Within r²SCAN, CsAgCdTe2 [I-4m2] is found to have an electron effective mass of 0.20 mₑ.
Within r²SCAN, Hg2InAlBr4 [Cm] is found to have an electron effective mass of 0.55 mₑ.
Within PBEsol, NaCdGaTe3 [Cm] is found to have an electron effective mass of 0.13 mₑ.
Within r²SCAN, BeAg2SnTe3Se [P1] (remark: doubtful) is found to have an electron effective mass of 0.24 mₑ.
ScSiTe3 [P-31m] was studied in SCAN+rVV10, where its electron effective mass equals 0.51 mₑ.
Within LDA, Na2YSbTe4 [P2/m] (remark: doubtful) is found to have an electron effective mass of 0.17 mₑ.
Within OFR2, MgZn5S3Se3 [P3m1] is found to have an electron effective mass of 0.17 mₑ.
Ba4TeO3 [Pm-3m] was studied in HSE06, where its electron effective mass equals 0.45 mₑ.
BaNiZnBr6 [P312] was studied in WC, where its electron effective mass equals 2.53 mₑ.
Mg2HgI6 [C2/m] was studied in rVV10 (remark: doubtful), where its electron effective mass equals 0.99 mₑ.
Zn2AsN3 [Cmc2_1] was studied in vdW-DF3-opt1, where its electron effective mass equals 0.16 mₑ.
magnesium metagermanate (MgGeO3) [C2/m] was studied in r²SCAN, where its electron effective mass equals 0.37 mₑ.
Within r²SCAN, CsRbH2I4 [I422] is found to have an electron effective mass of 0.70 mₑ.
Within PBEsol+D3, barium indium oxide (Ba2In2O5) [I-42m] is found to have an electron effective mass of 0.33 mₑ.
Within PBEsol+D3, K5PS [P4/mmm] is found to have an electron effective mass of 0.21 mₑ.
Within TASK, Al2SiSe [I-42d] is found to have an electron effective mass of 0.35 mₑ.
Within r2SCAN+SOC, BeZnS2 [Pmc2_1] (remark: doubtful) is found to have an electron effective mass of 0.39 mₑ.
Sr3PbTe4 [P4/mmm] was studied in r²SCAN, where its electron effective mass equals 0.18 mₑ.
Within PBEsol, AlPOS3 [P1] (remark: doubtful) is found to have an electron effective mass of 0.84 mₑ.
CsRb2Au3Bi2 [R-3m] was studied in MS0 (remark: doubtful), where its electron effective mass equals 0.37 mₑ.
BaSr3Mg2Sb2As2 [Cm] was studied in HSE06, where its electron effective mass equals 0.19 mₑ.
LiCa2NS [P4/mmm] was studied in r²SCAN, where its electron effective mass equals 0.41 mₑ.
Sr4Sn2TeSe5 [C2/m] was studied in PBEsol, where its electron effective mass equals 0.23 mₑ.
MgBiSbF12 [P1] was studied in r2SCAN+D3(BJ), where its electron effective mass equals 1.50 mₑ.